Simulation summary

| formula | case | theory | remark | computed mean energy of the impurity band in the gap (above the valence band edge) [eV] | computed bottom of the impurity band in the gap (above the valence band edge) [eV] | computed top of the impurity band in the gap (above the valence band edge) [eV] | filling of the impurity band in the gap [%] | share on O of the impurity band in the gap [%] | share on O's neighbors of the impurity band in the gap [%] |
|---|---|---|---|---|---|---|---|---|---|
| bulk GaAs (F-43m) in which 3.12% of the arsenic sites are occupied by oxygen (impurity density 6.9×10²⁰ cm⁻³) | periodically repeated neutral dopants, lattice constants fixed at the undoped r2SCAN values, no SOC | TASK on r²SCAN geometries | not checked against measurements; its carriers are neither clearly free nor bound | 1.25 | 0.55 | 1.41 | 50 | 8 | 35 |